Calculated properties

1. tetragonal LiSc₂Ga₂ (space group P4/mbm), Y dopant on a Sc site, 1/12 substitution: SevenNet-0 (machine-learned potential) (remark: doubtful: it relaxed to a cell whose proportions differ from the given one's by over 8%) substitutional energy 0.05 eV